{"compound": "MgCuAl2", "space_group": "Cmcm, no. 63", "system": "Si_Al defect, site fraction 1/16", "method": "GGA-PBEsol", "lattice constant a [Å]": 3.960, "lattice parameter b [Å]": 9.226, "c-axis lattice parameter [Å]": 7.037, "avg. dopant–NN distance (12 neighbors) [Å]": 2.818, "relative variation of the volume per atom [%]": -0.764}
{"compound": "In2GaAs3", "space_group": "P3m1, no. 156", "system": "Ge_As defect (site 4 of 6), 16.7% Ge substitution", "method": "GGA-PBE", "calculated energy of the lowest unoccupied state relative to the highest occupied state [eV]": 0.000}
{"compound": "PbSe", "space_group": "Cmcm, no. 63", "system": "freestanding sheet, 3L", "experimental value": "bulk PbSe (rocksalt, Fm-3m): smallest direct gap 0.29 eV (300 K, direct)", "method": "HSE06@PBE", "calculated direct band gap [eV]": 1.427}
{"compound": "rock-salt NaF(001) surface", "system": "4.5 Å slab", "method": "r2SCAN+D3(BJ)", "conduction band minimum below the vacuum level [eV]": 0.6}